Simulation summary

Within PBEsol on HSE06 geometries, Sr on Al's site in wurtzite AlN (P63mc) (charge +1, spin 1, about Cs symmetry, nucleus: Al with 4 N at 1.85 to 1.94 Å, 1.94 Å from the atom with the most spin, mean of 2 alike) is found to have a ²⁷Al nuclear quadrupole coupling constant (NQCC) of 7.97 MHz and a Voronoi atomic spin population ρ of 0.002 electrons.